| Compound | Symmetry | System | Theory | Mean radial shift ⟨Δr⟩ of the defect's first neighbours (negative if inward) [Å] | Greatest distance moved by any host atom [Å] |
|---|---|---|---|---|---|
| monoclinic Li<sub>2</sub>In<sub>2</sub>SeS<sub>3</sub> | C2, #5 | neutral missing Se atom (v<sub>Se</sub>), 48-atom simulation cell | DFT (r2SCAN) | -0.103 | 0.564 |